First-principles data

At the r2SCAN level, TiRuIrAl [F-43m] (remark: signs depend on the cell's orientation) shows a piezoelectric matrix element d14 (strain-charge form) of -3.2 pC/N.

At the r2SCAN and HSE06 level, monoclinic AlB12C2 [Cm] (remark: signs depend on the cell's orientation) shows a piezoelectric matrix element d11 (strain-charge form) of -1.8 pC/N, a piezoelectric matrix element d12 (strain-charge form) of 1.0 pC/N, a piezoelectric matrix element d13 (strain-charge form) of 1.4 pC/N, a piezoelectric matrix element d15 (strain-charge form) of -3.4 pC/N, a piezoelectric matrix element d24 (strain-charge form) of 0.8 pC/N and a piezoelectric matrix element d26 (strain-charge form) of -2.6 pC/N.

At the r2SCAN level, tetragonal MgInAlO4 [P4122] (remark: signs depend on the cell's orientation) shows a piezoelectric matrix element d14 (strain-charge form) of -0.1 pC/N.

According to r2SCAN, triclinic Sc11Nb3O24 [P1] (remark: signs depend on the cell's orientation) has a piezoelectric matrix element d21 (strain-charge form) of -0.2 pC/N, a piezoelectric matrix element d22 (strain-charge form) of 0.9 pC/N, a piezoelectric matrix element d23 (strain-charge form) of 1.5 pC/N, a piezoelectric matrix element d24 (strain-charge form) of 0.1 pC/N, a piezoelectric matrix element d25 (strain-charge form) of -2.2 pC/N and a piezoelectric matrix element d26 (strain-charge form) of -1.8 pC/N.